Simulation summary

1. K$_{2}$VCl$_{3}$F [Immm], sulfur-on-chlorine substitution (next to 1 V), substituted fraction x = 1/15: HSE12 (remark: not the ground state) computed largest spacing between adjacent energy levels near the Fermi level 2.768 eV, computed energy gap between occupied and unoccupied states 2.768 eV, total magnetic moment per cell 14 μB, maximum site-projected spin moment 2.404 μB
2. Sr$_{2}$Zn$_{3}$InGe$_{4}$ [P$\bar{4}$m2]: LDA compression modulus 67 GPa
3. Nb4B2SnS [P-6m2], (11-20) surface, 6.6 Å film: PBEsol surface energy σ 2.71 J/m²
4. GaSi3C3N [Pm], Zn substituting for Ga, 1 in 4: B3PW91 (remark: doubtful: the moment doesn't fit the electron count, so bands are partly filled on this k-mesh) computed largest spacing between adjacent energy levels near the Fermi level 3.172 eV, computed energy gap between occupied and unoccupied states 0.000 eV, total magnetic moment per cell 0.750 μB, maximum site-projected spin moment 0.168 μB
5. MgTe [R-3m], Bi substituting for Mg, 1 in 14: rVV10 substitution energy 2.47 eV
6. SrW$_{4}$O$_{12}$ [Im$\bar{3}$m], neutral oxygen vacancy defect, relative to the pure elements, supercell of 34 atoms: OFR2 (remark: doubtful: it includes the strain energy of another functional's geometry) energy of formation 5.58 eV
7. LiSnBr$_{3}$, neutral lithium vacancy defect in a sheet, relative to the pure elements, supercell of 20 atoms: r2SCAN+D3(BJ) (remark: doubtful: it includes the strain energy of another functional's geometry) energy of formation 3.48 eV
8. Be$_{17}$Zr$_{2}$ [R$\bar{3}$m], yttrium-on-zirconium substitution, substituted fraction x = 1/4: LDA DOS near E$_{F}$ (about ±0.4 eV) 0.161 states/eV per atom